DFT results

LC-ωPBE-D3(BJ)/SMD//B3LYP-D4 run on aqueous cleavage of the Si-O bond of Si(OSi(OH)3)2(OH)-OSi(OH)3 (a cluster model of SiO2) by H3PO4, 3 additional explicit water molecules, 1 M etchant, associative mechanism (remark: this method missed its lab check) finished: Gibbs energy of activation at 25 °C taken as the largest increase from the reactants or any preceding minimum = 66.8 kJ mol⁻¹, log10 of the reaction rate per bond in 1/s from the Eyring equation at 25 °C with 1 M etchant = 1.1
LC-ωPBE-D3(BJ)/SMD//B3LYP-D4 run on Sn-O bond-breaking step in wet etching of SnO₂ (modeled by the Sn(OH)₃-OSn(OH)₃ cluster) by liquid water, hydrolytic cleavage in neat water with 3 additional explicit waters (remark: this method missed its lab check; the metal has fewer neighbors than in many solids, so may react far more easily than its film; the metal may hold too few waters; ωB97M-V's barriers on metals are below measured ones; forms with a further bridge, which can be much lower, were left out) finished: Gibbs energy of activation at 25 °C taken as the largest increase from the reactants or any preceding minimum = 48.0 kJ mol⁻¹, log10(k_Eyring/s⁻¹) per bond at 25 °C in pure water = 4.4